Relaxed structures from a DFT study of the gas-phase oxidative addition Co(CH2CHCH2)(CO)2 + H2O → CoH(CH2CHCH2)(OH)(CO)2

They can include metastable forms and fragments. Learned potentials proposed many of the starting structures.

A free molecule (5 C, 1 Co, 7 H and 3 O atoms, singlet), relaxed in ωB97X-D3(BJ):
16
pbc="F F F"
Co 0.165 0.44 -0.217
C 0.538 -0.894 1.317
H 1.136 -0.628 2.193
H 0.891 -1.715 0.688
C -0.821 -0.524 1.296
H -1.208 0.108 2.102
C -1.566 -0.642 0.107
H -2.556 -0.179 0.066
H -1.357 -1.449 -0.6
C 1.822 1.103 -0.081
O 2.874 1.517 0.03
C -0.608 1.298 -1.6
O -1.102 1.788 -2.496
H -0.191 1.6 0.618
O 0.604 -1.012 -1.444
H 1.378 -0.811 -1.979
